formula, space group, system, theory, remark, result
"SiMe3(OH) adsorbed on fluorinated monoclinic HfO2(-111), with 18.3 F per nm²", -, "coverage 0.76 per nm², intact", rev-vdW-DF2//r²SCAN+rVV10, "not checked against measurements; the surface is metastable, as it has a lower form; a bond of the surface opens", ΔE_ads (negative means binding) -1.30 eV
isolated neutral He–Se diatomic system, -, minimum-energy electronic state among those found, scalar-relativistic r²SCAN, -, energy of the next electron configuration found above the lowest at 1.6 Å separation 0.70 eV; energy of the next electron configuration found above the lowest at 1.8 Å separation 0.32 eV; energy of the next electron configuration found above the lowest at 2 Å separation 0.86 eV; energy of the next electron configuration found above the lowest at 2.2 Å separation 0.50 eV; energy of the next electron configuration found above the lowest at 2.4 Å separation 0.29 eV; energy of the next electron configuration found above the lowest at 2.6 Å separation 0.16 eV
"clean Ge(001)-2×1, strained by −3.0% in its plane", -, "neutral P atom on Ge's site, 1.20 nm² cell", r²SCAN+rVV10, -, mean bond length ⟨d(P–host)⟩ for P at a site in the 6th atomic layer 2.39 Å; mean length of the P atom's bonds to the host (in the ninth atomic layer) 2.39 Å
polar Pca2₁ phase of Hf0.5Zr0.5O2 with 6.25 cat.% Ca and 12.5 cat.% Nb, -, "zero pressure, one Hf13Zr13Nb4Ca2O64 SQS", PBEsol, not checked against measurements, unit-cell dimension a 5.247 Å; cell parameter b 5.028 Å; lattice constant c 5.064 Å
isolated neutral Ga–Xe diatomic system, -, "spin treatment: unrestricted, state: lowest found", scalar-relativistic r²SCAN, -, expectation value of S² at a separation of 0.7 Å 3.76; expectation value of S² at a separation of 0.8 Å 0.80; expectation value of S² at a separation of 0.9 Å 0.77; expectation value of S² at a separation of 1 Å 0.77; expectation value of S² at a separation of 1.1 Å 0.76; expectation value of S² at a separation of 1.2 Å 0.76
gas-phase ion-pair formation e⁻ + B(OEt)3 → B(OEt)2⁺ + OEt⁻ + e⁻, -, -, ωB97M-V//ωB97X-D3(BJ), not checked against measurements, 0 K thermochemical limit for the reaction 9.81 eV
solid Ti(C14H19)Cl3 (C14H19 has SMILES CC1=C(C)C(C)c2c1c(C)[c-](C)c2C), -, "molecular crystal structure, sp. gr. P212121, primitive cell containing 4 f.u.", r²SCAN+rVV10//rev-vdW-DF2, the same calculation in rev-vdW-DF2 missed its lab check on differences between like compounds, electronic sublimation energy (no vibrational corrections) 128.9 kJ/mol; ΔH_sub(298 K) estimated as ΔE_static − 2RT 124.0 kJ/mol
gas-phase dissociation GaEtCl2⁻ → GaCl2⁻ + C2H5, -, -, ωB97M-V//ωB97X-D3(BJ), not checked against measurements, D(0 K) 1.06 eV
5-layer stack of MoS2 in AbA BcB CbC BaB AbA stacking, -, "site letters run upward through the stack, cations lowercase and anions uppercase", r²SCAN+rVV10, not checked against measurements, VB edge position at Γ relative to E_vac on the upper side -5.560 eV; contribution of layer 1 from the bottom to the valence band maximum 2 %; contribution of layer 2 from the bottom to the valence band maximum 15 %; contribution of layer 3 from the bottom to the valence band maximum 35 %; contribution of layer 4 from the bottom to the valence band maximum 38 %; contribution of layer 5 from the bottom to the valence band maximum 10 %
4H-carborundum, P63mc, "substitutional Ge on the Si site next to H in an interstitial position, 4H polytype, charge 0, spin 1/2, on the quasi-cubic site of Si, about Cs symmetry, nucleus: Si with 4 C at 1.88 to 1.89 Å, 3.95 Å from the atom with the most spin", PBEsol on HSE06 geometries, this charge is never the stable one, spin density integrated over the atom's Voronoi cell 0.018 electrons
adsorbate-free TiN(100) paired with non-crystalline SiO2 bearing 4.1 OH per square nanometre, -, "initial uptake of bis(tert-butylimido)bis(dimethylamido)molybdenum after the inhibitor acetylacetone (enol) (100 Pa; a layer with a one-molecule gap in each cell wherever it stays), precursor pressure of 10 Pa", transition-state theory on rev-vdW-DF2//r²SCAN+rVV10 (no better than guessing on published processes), "this method missed its lab check on sticking probabilities; first steps on ideal surfaces, not a film's selectivity; one patch of a glass that a learned potential made; the slab has a lower form; this approach missed its lab check on selectivity; uptake on SiO2 may be too high; uptake on TiN(100) is rough", log₁₀ of the uptake-rate ratio of TiN(100) to SiO2 at 150 °C -34.7; log₁₀ of the uptake-rate ratio of TiN(100) to SiO2 at 250 °C -30.2; log₁₀ of the uptake-rate ratio of TiN(100) to SiO2 at 350 °C -27.2
gas-phase reaction Cu(hfac)2(NH2Me) → Cu(hfac)2 + MeNH2, -, hfac: hexafluoroacetylacetonato, a collision-limit estimate on r²SCAN-D4//PBE0-D3(BJ), not checked against measurements, "log10(k∞,max/s⁻¹) at 200 °C 9.7; log10(k∞,max/s⁻¹) at 300 °C 11.1; log10(k∞,max/s⁻¹) at 400 °C 12.0"
amorphous In-Ga-Zn oxide (In:Ga:Zn = 4:2:3), -, "O atom (bonded to 2 In and 1 Ga at 1.93 to 2.16 Å), defect-free, quenched sample 6", r²SCAN, such values missed their lab check; a learned potential made the glass, ¹⁷O C_Q 4.26 MHz; electric field gradient asymmetry parameter 0.81
*BH2I → *BH2 + *I over Cu(111), -, -, harmonic transition-state theory on RPBE//rev-vdW-DF2, "no saddle, as the path falls straight to the products; a reactant or product has no intact minimum", "log10 k_b (s⁻¹ per site, unit coverages) at 300 °C 8.2"
the reaction CH* → C* + H* on W(110), -, -, r²SCAN+rVV10//rev-vdW-DF2, the same calculation in rev-vdW-DF2 missed its lab check, "forward barrier E_a,fwd, referenced to the adsorbed reactant 1.27 eV"
pristine Ru(0001), -, "reaction Hf(NMe2)4 → C8H23HfN4* + H* (by C-H scission; Hf(NMe2)4 = tetrakis(dimethylamido)hafnium) at a full inhibitor layer of 1-hexyne (bound by BuCCH → C6H9* + ½ H2; 6.3 per nm²), less one molecule per cell,, lateral cell area 1.57 nm², under 10 Pa of gas", transition-state theory on r²SCAN+rVV10, "not checked against measurements; from a constrained structure, not a true saddle; with estimated vibrations", "activation energy for reaction out of the adsorbed state from the Arrhenius equation at 250 °C 3.59 eV; log10 A (s⁻¹), reaction from the adsorbed state, 250 °C 8.6; common logarithm of the forward reaction rate coefficient (per second, from the adsorbed state) at 250 °C -25.9; log10 of the reaction probability at 250 °C -40.3"
orthorhombic nickel monosilicide, Pnma, "MnP structure with b < a < c, sheared on the (010) plane in the [001] direction, remaining stresses relaxed to zero", RPBE, "the same calculation in r2SCAN missed its lab check; not well converged with the k-mesh, so an early peak may not be real", theoretical shear strength at the first true-stress peak 8.41 GPa
Cu2GeS3, Imm2, "r2SCAN structure, axes a < c < b", r²SCAN, "its Fermi surface is small, so slight doping could change this greatly; it has a gap, or nearly one, in some functional, so may be no metal", Fermi velocity averaged over the Fermi surface 2.30 ×10⁵ m/s
"Ti-substituted Pca2₁ ZrO2, 6.25% of cation sites", -, "(111) thin film, in-plane biaxial strain -2%, one Zr30Ti2O64 quasirandom supercell, homogeneous ferroelectric switching with the path passing through the tetragonal polymorph", r²SCAN, not checked against measurements, "barrier height for polarization switching 24.9 meV per formula unit; energy of the switched state referenced to the as-built state, dopants staying on the same sites -2.6 meV per formula unit; half the switched polarization along c 55.0 μC/cm²"
*SiSiSi → *Si2 + *Si over Ir(111), -, -, RPBE//rev-vdW-DF2, "an adsorbate's atoms are at most weakly bonded to each other; the barrier may be too low, as DFT didn't follow the whole path; a reactant or product has no intact minimum", "forward barrier E_a,fwd, referenced to the adsorbed reactant 0.39 eV"
pristine Mo(110), -, "Mo(CO)6 adsorbed on a full inhibitor layer of aniline (bound by aniline → C6H6N* + ½ H2; 2.6 per nm²), less one molecule per cell,, 1.54 nm² supercell", optB88-vdW//r²SCAN+rVV10, not checked against measurements, "adsorption energy for molecular (undissociated) adsorption, negative if favourable -0.67 eV"
non-crystalline InGaZnO4, -, "O atom (neighbours Ga at 1.76 Å (which has 4 O), In at 1.99 Å (4 O); 3.55 Å from the defect) at an O vacancy holding one H (charge -1; as H on metal; the missing O was bonded to 2 In and 1 Zn; nearest metals In at 1.9 Å, Zn at 2.2 Å, In at 2.2 Å, Ga at 3.3 Å and Ga at 3.6 Å)", LAK on r²SCAN geometries, "such values missed their lab check; a learned potential made the glass; it may ionize in a larger cell; metals trap two of the electrons, and in HSE06 such forms are almost never as stable as charge +1; includes a lasting rearrangement of the glass", ¹⁷O C_Q 5.07 MHz; electric field gradient asymmetry parameter 0.64
bare AlN (10-10) substrate, -, "surface Al atom (bonded to 3 N, and to Ru of the adsorbate; 0.2 Å below the adsorbate-free surface's top heavy atom; one of 2 alike) beside intact adsorbed RuCp2, coverage 1.08 × 10¹⁴ cm⁻²", r²SCAN on r²SCAN+rVV10 geometries, "partly dissociated, with a bond stretched by over 18%", "ground-state Bader charge of Al 2.37 e; Bader charge on Al in the core-hole state, including the charge of the hole 2.48 e"
amorphous SiO2 with 4.1 OH per nm², -, "In atom (bonded to 3 Cl, and to O of the surface) of intact adsorbed InCl3, coverage 0.69 per nm²", r²SCAN ΔSCF on r²SCAN+rVV10 geometries, "its lab check passed, but had no case like this; one small patch, and a learned potential made the glass; the surface is metastable, as it has a lower form; its calibration, in a metal, may not carry over", In 3d5/2 XPS peak position on a binding-energy scale zeroed at the adsorbate-free surface's vacuum level and calibrated with one measured line 451.75 eV